CaSb3 (P-1) was studied in r2SCAN with spin-orbit coupling, where its signed inversion gap at the r2SCAN level (positive if normal, negative if inverted) equals -0.20 eV. SnHg2SiAs4 (I-4) was studied in r2SCAN with spin-orbit coupling, where its signed inversion gap at the r2SCAN level (positive if normal, negative if inverted) equals -0.37 eV. GeAs4Se4 (P-3m1) was studied in r2SCAN with spin-orbit coupling, where its signed inversion gap at the r2SCAN level (positive if normal, negative if inverted) equals -0.29 eV. Within r2SCAN with spin-orbit coupling, YIrGe (Pnma) is found to have a signed inversion gap at the r2SCAN level (positive if normal, negative if inverted) of 0.21 eV.